When Ba2AgSbO6 (100) (I4/m, #87) (8.4 Å thick film) is calculated with r2SCAN+D4, the calculated E_g^dir is 0.350 eV.
We ran HSE06+D3 on an atomically thin sheet of HfSnS4 (P2_1/m, #11) (2-layer slab) and found that its calculated E_g^dir is 2.472 eV.
We ran BEEF-vdW on Li2NbO3 (010) (C2/m, #12) (4.4 Å thick film) and found that its calculated E_g^dir is 2.530 eV.
When HgZnSSe (110) (P222_1, #17) (8.1 Å thick film) is calculated with HISS, the calculated E_g^dir is 2.562 eV.
We ran HISS+SOC on K2NaSbO4 (100) (I-4, #82) (12.2 Å thick film) and found that its calculated E_g^dir is 5.174 eV.
When BaCaZnAs2 (110) (Cmc2_1, #36) (12.5 Å thick film) is calculated with vdW-DF-C09, the calculated E_g^dir is 1.091 eV.
When the (001) surface of AuAlS2 (C2/c) (8.8 Å film) is calculated with HSE12s, the calculated E_g^dir is 2.955 eV.
We ran PBEsol+D3(BJ) on the (100) surface of Cs2TeCl4Br2 (I4/mmm) (3.8 Å film) and found that its calculated E_g^dir is 2.872 eV.
We ran OFR2 on Ca3Ag2F8 (P2/m) and found that its calculated E_g^dir is 2.540 eV.
We ran HSE06 on pyrite-type FeTe2 (001) (6.2 Å thick film) and found that its calculated E_g^dir is 1.859 eV.
We ran HSE06 on CdHg3Te4 (R3m, #160) and found that its calculated E_g^dir is 0.190 eV.
We ran HSE06 on Cs2PbSn2Te4 (010) (C2/m, #12) (4.4 Å thick film) and found that its calculated E_g^dir is 1.383 eV.
We ran HSEsol+SOC on BaSiF6 (11-20) (R-3m, #166) (10.8 Å thick film) and found that its calculated E_g^dir is 9.221 eV.
When RaPo3 (P4/mbm, #127) is calculated with HSE06 (remark: doubtful: the k-points may have missed a band edge, or a crossing of bands), the calculated E_g^dir is 1.190 eV.
We ran HSE06 on Al2SbBi (110) (I-42d, #122) (17.7 Å thick film) and found that its calculated E_g^dir is 1.490 eV.
When CsAuSe3 (001) (C2/c, #15) (7.1 Å thick film) is calculated with HSE06, the calculated E_g^dir is 2.521 eV.
We ran HSE06 on LiLuTe2 (R-3m) and found that its calculated E_g^dir is 3.175 eV and its directional harmonic mean hole mass ⟨1/m_h*⟩⁻¹ is 0.354 m0.
Experimentally, HgS (P3121) has a band gap of 2.1 eV (red form). When HgS (P42/mnm) is calculated with HSEsol+SOC, the calculated E_g^dir is 0.403 eV.
We ran HSE03 on FrCdI3 (001) (C2/m, #12) (6.1 Å thick film) and found that its calculated E_g^dir is 4.203 eV.
When Li2BaCaP2 (P-3m1, #164) is calculated with sX-LDA, the calculated E_g^dir is 1.320 eV.
When CdSnS2 (11-20) (P6_3mc, #186) (4.0 Å thick film) is calculated with r2SCAN, the calculated E_g^dir is 2.223 eV.
When an atomically thin sheet of Mo2S2SeTe (Pm, #6) (3-layer slab) is calculated with r2SCAN, the calculated E_g^dir is 0.329 eV.
We ran HSE06 on Cu2HfSe3 (110) (C2/m, #12) (11.2 Å thick film) and found that its calculated E_g^dir is 1.801 eV.
When CdHgZnS3 (100) (P2_1, #4) (18.1 Å thick film) is calculated with HSE06, the calculated E_g^dir is 2.169 eV.